## Ag3VSe4 (space group P-43m), neutral Ag interstitial, 32-atom cell
HSE results
theoretical occupied-unoccupied gap: 0.246 eV
M_tot per cell: 1 μ_B
largest local magnetic moment (spin contribution): 0.635 μ_B

## tetragonal SnSi₇Ge₈ (space group P4̄2m, No. 111), neutral point defect v_Si (site 2 of 4), 32-atom cell
HSE results
theoretical occupied-unoccupied gap: 0.000 eV

## tetragonal Sc₄Rh₅In (space group P4/mmm, No. 123), neutral point defect Sc_Rh (next to 8 Sc), 40-atom cell
r²SCAN results
theoretical occupied-unoccupied gap: 0.000 eV

## trigonal TiSn₂PtS₈ (space group P3̄m1, No. 164), point defect Sb_S (site 2 of 4), 1 in 24
rev-vdW-DF2 results
theoretical occupied-unoccupied gap: 0.000 eV

## monoclinic Ga₅Al₂P₃Sb₄ (space group Cm, No. 8)
HSEsol results
theoretical occupied-unoccupied gap: 0.167 eV

## brownmillerite Ca₂Al₂O₅, point defect Ti_Al (4-fold site), 1 in 8
HSE results
theoretical occupied-unoccupied gap: 2.664 eV
M_tot per cell: 1 μ_B
largest local magnetic moment (spin contribution): 0.823 μ_B

## tetragonal Ga₄PAs₃ (space group P4̄m2, No. 115), point defect N_P, 1 in 4
DFT-LDA results
theoretical occupied-unoccupied gap: 0.028 eV

## Sn5S6Se4 (space group P3m1), neutral Sn vacancy (site 2 of 5), 45-atom cell
SOGGA results
theoretical occupied-unoccupied gap: 0.000 eV

## tetragonal PtS (space group P4₂/mmc, No. 131), point defect N_S, under +1.5% of biaxial strain in the (001) plane, 1 in 16
GFN1-xTB (tight binding) results
theoretical occupied-unoccupied gap: 0.000 eV

## monoclinic TiS₃ (space group P2₁/m, No. 11), point defect Bi_S (site 2 of 3), 1 in 24
SCAN results
theoretical occupied-unoccupied gap: 0.000 eV

## rhombohedral Sr₃CoRuO₆ (space group R3̄c, No. 167), point defect Nb_Ru, 1 in 4
GGA-PBEsol results
remark: doubtful: the run may have ended in a false, metastable or unconverged electronic or spin state
theoretical occupied-unoccupied gap: 0.038 eV

## rhombohedral In₄Al₄PAs₇ (space group R3m, No. 160), neutral point defect v_In (site 1 of 4), 48-atom cell
HISS results
theoretical occupied-unoccupied gap: 0.000 eV

## Ti₄AlN₃ MAX phase, point defect S_N (site 2 of 2), 16.7% S
HSE results
theoretical occupied-unoccupied gap: 0.000 eV

## Al6As5Sb (space group P3m1), Si substituting for Al (site 6 of 6), 1 in 24
r²SCAN results
theoretical occupied-unoccupied gap: 0.000 eV
theoretical width of the largest electronic gap close to EF: 0.317 eV

## scheelite-type SrMoO₄ (space group I4₁/a, No. 88), point defect Rh_Mo, 25% Rh
GGA-PBEsol results
theoretical occupied-unoccupied gap: 0.080 eV

## AlN (space group R3m), neutral Al vacancy (site 1 of 5), 70-atom cell
DD-RSH-CAM results
theoretical occupied-unoccupied gap: 2.202 eV
M_tot per cell: 3 μ_B
largest local magnetic moment (spin contribution): 0.578 μ_B

## trigonal SiSb₄Te₇ (space group P3̄m1, No. 164), point defect P_Si, 1 in 4
DFT-LDA results
theoretical occupied-unoccupied gap: 0.000 eV

## triclinic W₂O₃I₄ (space group P1̄, No. 2), point defect Se_I (site 3 of 3), 1 in 16
rVV10 results
remark: doubtful: the cell isn't fully relaxed
theoretical occupied-unoccupied gap: 0.000 eV

## CdI2-type SnSe₂, point defect Cu_Sn, 1 in 9
HSE results
theoretical occupied-unoccupied gap: 0.000 eV
M_tot per cell: 1 μ_B
largest local magnetic moment (spin contribution): 0.280 μ_B

## rhombohedral La₆IrO₁₂ (space group R3̄, No. 148), neutral point defect v_O (next to 4 La), 38-atom cell
HSE results
theoretical occupied-unoccupied gap: 1.744 eV
M_tot per cell: 4 μ_B
largest local magnetic moment (spin contribution): 1.089 μ_B

## triclinic FeGe₅N₆O₃ (space group P1, No. 1), close pair
PBE0 results
theoretical occupied-unoccupied gap: 1.860 eV
M_tot per cell: 8 μ_B
largest local magnetic moment (spin contribution): 3.752 μ_B

## ZrSeTe, point defect Bi_Se in a sheet, 1 in 12
r²SCAN+D3(BJ)-ATM results
theoretical occupied-unoccupied gap: 0.000 eV

## fergusonite LuNbO4 (space group C2/c), Pd substituting for Lu, 1 in 4
r²SCAN+D3(BJ)-ATM results
theoretical occupied-unoccupied gap: 0.837 eV

## monoclinic AgIBr₂ (space group C2/m, No. 12), point defect Cd_Ag, 1 in 8
PBEsol+D3(BJ) results
theoretical occupied-unoccupied gap: 0.000 eV